Simulation summary

When a Zn atom (bonded to 4 O; 3.22 Å from the defect) at an O vacancy (charge +2; the missing O was bonded to 3 In and 1 Zn; nearest metals In at 2.2 Å, Zn at 2.2 Å, In at 2.5 Å, In at 2.5 Å and Zn at 3.2 Å) in a-In-Zn-O (cation ratio In:Zn = 1:2) is calculated with LAK on r2SCAN geometries (remark: such values missed their lab check; a learned potential made the glass; includes a lasting rearrangement of the glass), the ⁶⁷Zn C_Q is 25.1 MHz.

When a Zn atom (bonded to 4 O; 3.76 Å from the defect) at an O vacancy (charge 0; the missing O was bonded to 3 Ga; nearest metals Ga at 1.5 Å, Ga at 1.9 Å, Ga at 2.1 Å, Zn at 3.2 Å and Zn at 3.6 Å) in a-Ga-Zn-O (cation ratio Ga:Zn = 1:1) is calculated with HSE06 on r2SCAN geometries (remark: such values missed their lab check; a learned potential made the glass; includes a lasting rearrangement of the glass), the ⁶⁷Zn C_Q is -22.2 MHz.

When a Zn atom (neighbours O at 1.91, 1.97, 2.00 and 2.13 Å; nearest metal Zn at 2.86 Å; 3.69 Å from the defect) at an O vacancy (charge +2; the missing O was bonded to 1 Ga and 3 Zn; nearest metals Zn at 2.3 Å, Zn at 2.8 Å, Zn at 3.3 Å, Zn at 3.3 Å and Zn at 3.6 Å) in amorphous Ga-Zn oxide (Ga:Zn = 1:2) is calculated with LAK on r2SCAN geometries (remark: such values missed their lab check; a learned potential made the glass; includes a lasting rearrangement of the glass), the ⁶⁷Zn C_Q is 24.9 MHz and the quadrupolar asymmetry parameter η$_Q$ is 0.26.

We ran HSE06 on r2SCAN geometries on a Zn atom (bonded to 5 O at 1.97 to 2.31 Å) in amorphous In-Ga-Zn oxide (In:Ga:Zn = 1:1:2) (defect-free, quenched sample 8) (remark: such values missed their lab check; a learned potential made the glass) and found that its ⁶⁷Zn C_Q is -20.0 MHz.